Simulation summary

L12 TiAl₃ (Pm-3m, cubic)
functional: DFT-PBEsol
formation energy from the elements: -0.4 eV/atom
experimental value: TiAl3 (I4/mmm): formation enthalpy -34 kcal/mol

TmRh₆Si₄ (P-6m2, hexagonal)
functional: DFT-r2SCAN
formation energy from the elements: -1.1 eV/atom

BaScCl₅ (C2/c, monoclinic)
functional: DFT-r2SCAN
formation energy from the elements: -2.6 eV/atom

PtSe₄ (P2₁/c, monoclinic)
functional: r²SCAN+rVV10
formation energy from the elements: -0.2 eV/atom

Cu2BeGeS4 (I-42m)
functional: DFT-r2SCAN
formation energy from the elements: -0.6 eV/atom

Ag₃AuO₂ (R-3m, rhombohedral)
functional: DFT-r2SCAN
formation energy from the elements: -0.1 eV/atom

Ag₂InAlO₄ (P2/m, monoclinic)
functional: DFT-r2SCAN
formation energy from the elements: -1.7 eV/atom

Nb₃SiTe₆ (Pnma, orthorhombic)
functional: r²SCAN+rVV10
formation energy from the elements: -0.6 eV/atom

Zn₃O(SO₄)₂ (C2/c, monoclinic)
functional: r²SCAN+rVV10
formation energy from the elements: -1.6 eV/atom
experimental value: Zn3O(SO4)2 (phase not stated): formation enthalpy -2320.4 kJ/mol (298 K)

ZnAs₂ (P-3m1, trigonal)
functional: r²SCAN+rVV10
formation energy from the elements: 0.1 eV/atom
experimental value: ZnAs2 (P21/c): formation enthalpy -41.8 kJ/mol, or -0.144 eV/atom (single crystal, 298.15 K)

KCrO₂ (P6₃/mmc, hexagonal)
functional: r²SCAN+U
formation energy from the elements: -2.1 eV/atom

ZnSn₃Nb₂O₉ (Cm, monoclinic)
functional: DFT-r2SCAN
formation energy from the elements: -2.1 eV/atom

Al₂GeTe (I-42d, tetragonal)
functional: r²SCAN+rVV10
formation energy from the elements: -0.2 eV/atom

Na2UTiO6 (P21/c)
functional: DFT-r2SCAN
formation energy from the elements: -3.0 eV/atom

KNaCdP₂O₇ (P2₁/c, monoclinic)
functional: DFT-r2SCAN
formation energy from the elements: -2.3 eV/atom

Ca₂TaMoO₆ (P2₁/m, monoclinic)
functional: r²SCAN+U+rVV10
formation energy from the elements: -3.1 eV/atom